O-for-S substitution in a freestanding 1T-phase PtS2 monolayer; HSE06 (remark: a hybrid suits the metal reservoir poorly; a lower bound, as the guest's own compounds aren't counted; not checked against measurements); formation energy in charge state 0, Pt-rich conditions, with O in equilibrium with O2 gas: -0.31 eV; formation energy in charge state 0, S-rich conditions, with O in equilibrium with O2 gas: 0.41 eV
orthorhombic Hf0.5Zr0.5O2(100) on amorphous SiO2, Hf atom (bonded to 7 O at 2.04 to 2.29 Å; 2.5 Å from the defect's centre; 1.4 Å into the orthorhombic Hf0.5Zr0.5O2 from the interface) at an O vacancy (charge +2; 0.7 Å into the amorphous SiO2 from the interface) in a stack; PBEsol ΔSCF on HSE06 geometries (remark: atoms' shifts narrowly missed their lab check; one small model of the interface; the alloy is an ordered stand-in; atoms move off their sites; the frozen core made Hf's shifts 21% too large in test molecules); ΔEB(Hf 4f) relative to the same atom in the defect-free system: 0.27 eV; Hf 4f ΔBE, initial-state part (with defect minus without, same atom): 0.28 eV; contribution of final-state screening to the hafnium 4f XPS shift compared with the same atom without the defect: -0.01 eV
Zn(Me-amd)(C2H5) adsorbed on Ni(111), Me-amd: N,N'-dimethylacetamidinate; detailed balance with unit sticking on r2SCAN+rVV10//rev-vdW-DF2 (remark: the same calculation in rev-vdW-DF2 missed its lab check on binding energies; some starts fell apart, so it may be short-lived); log10(k_des/s⁻¹) at 200 °C: -9.6; log10(k_des/s⁻¹) at 300 °C: -4.3; log10(k_des/s⁻¹) at 400 °C: -0.6
bond scission of adsorbed MoOF that gives MoO* and F* on molybdenum (111); harmonic transition-state theory on rev-vdW-DF2 (remark: this method missed its lab check on barriers); log10(k1/s⁻¹), forward step, T = 200 °C: 8.7; log10(k1/s⁻¹), forward step, T = 300 °C: 9.4; log10(k1/s⁻¹), forward step, T = 400 °C: 10.0; log10 of the site-normalized backward rate constant in s⁻¹ at unit coverages, 300 °C: 11.0
the gas-phase dissociation Si(CH2tBu)F3 → SiF3 + CH2tBu; r2SCAN-D4//ωB97X-D3(BJ) (remark: not checked against measurements); 0 K bond dissociation energy: 3.90 eV
rutile TiO2 with 2 Nd for Ti and 1 O vacancy in 8 formula units, lowest arrangement found, stress-free, space group P1, the ideal rutile cell's axes a ≤ b, single domain at 0 K and fixed strain; r2SCAN+rVV10 with PBEsol's Born charges and ε∞ (remark: this method missed its lab check; the rutile cell is partly reconstructed; undoped rutile TiO2 comes out much too soft); min. principal dielectric constant (static): 12.6; middle eigenvalue of ε_static: 24.1; largest principal component of the total (electronic + ionic) static dielectric tensor: 31.5
clean (111) surface of iridium, O atom (bonded to 3 Ir of the surface) of reacted RuO4 (split into O3Ru (on Ir) and O (on Ir)), θ = 0.98 nm⁻²; r2SCAN on r2SCAN+rVV10 geometries (remark: other products may be lower); Q_Bader of O (ground state): -0.79 e; Bader charge on O in the core-hole state, including the charge of the hole: -0.63 e; adsorbate's uptake of Bader electrons in response to core ionisation (overstates the charge transfer): 0.88
β-gallium sesquioxide (C2/m, no. 12), H_i–O_i, in the q = -1 charge state; r2SCAN; Bader charge on a single O atom at 0.5 Å from the defect centre: -1.37 e; Bader charge on a single O atom at 1.8 Å from the defect centre: -1.31 e; average net Bader charge of 2 gallium atoms at a distance of 2.2 Å from the defect centre: 1.96 e; Bader charge on a single Ga atom at 2.4 Å from the defect centre: 1.99 e; average net Bader charge of 4 oxygen atoms at a distance of 2.5 Å from the defect centre: -1.31 e; Bader charge on a single Ga atom at 2.6 Å from the defect centre: 1.90 e
isolated neutral Ne–Mn atom pair, for the lowest state found, signed by the polarity of the manganese end; scalar-relativistic r2SCAN; net electric dipole at a pair distance of 0.125 Å: -1.01 D; net electric dipole at a pair distance of 0.15 Å: -0.87 D; net electric dipole at a pair distance of 0.2 Å: -0.46 D; net electric dipole at a pair distance of 0.25 Å: -0.20 D; net electric dipole at a pair distance of 0.3 Å: -0.12 D; net electric dipole at a pair distance of 0.35 Å: 0.27 D
fivefold site of GaF3(01-12), reaction Ga* + 3 F* + 3 Si(CH3)3(OCH3)(g) → Ga vacancy + Ga(OCH3)3(g) + 3 SiF(CH3)3(g) at a top Ga atom (originally bonded to 5 F), in-plane supercell area: 2.01 nm2; r2SCAN+rVV10 (remark: this method missed its lab check on which materials etch); energy of the overall reaction per atom removed: 3.93 eV
AsH3 adsorbed on α-quartz SiO2(0001) with 9.7 geminal silanols per nm², coverage 0.70 per nm², intact; r2SCAN+rVV10; net Bader charge of the adsorbate: 0.03 e; vacuum-level change caused by the adsorbate: -0.08 eV
hydroxylated m-HfO2(-111) surface (OH coverage: 2.3 nm⁻² terminal, 2.3 nm⁻² bridging), band of the bend of OH bonded to two Hf (the lower in wavenumber of 2 such; one mode per cell) at the reacting site before the step OH* + CF3COOH → O2CCF3* + H2O, slab model with a cell area of 1.3 nm²; rev-vdW-DF2 (remark: not checked against measurements); infrared band strength per cell for out-of-plane polarisation: 29 km/mol